{"compound": "LiRuIn2", "space_group": "Fm-3m", "method": "RPBE", "remark": "not checked against measurements", "electron-phonon coupling constant λ": 0.326, "transport lambda from the Eliashberg transport spectral function, 2∫α²_trF(ω)/ω dω": 0.335, "logarithmic average phonon frequency ω_log [meV]": 11.2}
{"compound": "MnP-type PtSi(010) with one adsorbed Cl atom per cell", "system": "134 Å² surface cell", "method": "PBEsol + Boltzmann transport", "remark": "the same calculation in r2SCAN missed its lab check on pure metals", "1 − p, with p the Fuchs specularity parameter (0 for specular reflection)": 0.530, "(ρ_film − ρ_0)·t/2 for a thick film with two identical surfaces, averaged over current directions [μΩ cm nm]": 15.85, "excess resistivity × film thickness per surface, thick-film limit, for current flow along [100] [μΩ cm nm]": 17.36, "excess resistivity × film thickness per surface, thick-film limit, for current flow along [001] [μΩ cm nm]": 14.42, "σ_diff per defect [Å²]": 31.7, "rise in ρd above the clean-surface value, normalised to one defect per nm² [μΩ cm nm]": 9.48}